Q: What does r2SCAN give for MgCdS2 in P4/mmm?
A: The hole eff. mass (ab plane) is 0.78 m₀ and the hole effective mass along c is 0.31 m₀.

Q: What does r2SCAN give for ScCuSi in P-62m?
A: The ΔEf is -0.70 eV atom⁻¹.